Calculated properties

r²SCAN gives C on Si's site near the interface of nitrided SiO2 on the polar faces of 4H-SiC (1.1 Å into the 4H-SiC from interface 2, the C face, (000-1), of 4H-SiC against nitrided SiO2, at a site bonded to 2 C + 2 N) (remark: one site in one model; the same calculation in HSE06 missed its lab check) a -1/-2 trap level above the valence band edge of 4H-SiC of 2.02 eV.